Simulation summary

At the DFT (LDA) level, AlB2N3 [P63mc, No. 186] ((0001) biaxial strain, ε∥ = +1%, ε⊥ = 0) shows a theoretical Eg of 3.74 eV. At the PBE+D3(BJ) level, ordered WS1.25Se0.75 [Pm, No. 6] shows a theoretical Eg of 0.83 eV. According to HSEsol, CdBe3O4 [Amm2, No. 38] (same cell size and shape as Be3CuO4) has a theoretical Eg of 4.01 eV. At the HSE06@PBE level, beta-Si3N4 [P63/m] (started as P63/m) shows a theoretical Eg of 5.72 eV. As measured, Si3N4 (amorphous) has a band gap of 5.0 eV (approximate value). At the DFT-PBEsol level, TiZnTeO6 [Cm, No. 8] shows a theoretical Eg of 1.64 eV. At the GW (G0W0 from PBE) level, HfZrO4 [Cmmm] shows a theoretical Eg of 5.25 eV. According to DFT-r2SCAN, gamma-copper(I) bromide [F-43m, No. 216] (under biaxial strain of +3% in the (001) plane) has a theoretical Eg of 0.79 eV. Experimentally, unstrained CuBr (zinc blende, F-43m) has a band gap of 3.07 eV (0 K, direct). At the DFT-HSE06 level, ordered CsI0.75Br0.25 [Im-3m, No. 229] (under 3 GPa pressure) shows a theoretical Eg of 4.82 eV. At the DFT (LDA) level, SnIn3Au2Pd2 [Amm2, No. 38] shows a theoretical Eg of 0.00 eV. At the GW (G0W0 from PBE) level, ordered Sc0.5Al0.5N [P4/mmm, No. 123] shows a theoretical Eg of 1.74 eV. According to DFT-PBEsol, In6P5As [C222] has a theoretical Eg of 0.39 eV. At the GW (G0W0 from PBE) level, w-boron nitride [P63mc, No. 186] ((10-10) biaxial strain, ε∥ = +1.6%, ε⊥ = 0) shows a theoretical Eg of 6.75 eV. Experimentally, unstrained BN (phase not stated) has a band gap of 6.4 eV (300 K, indirect).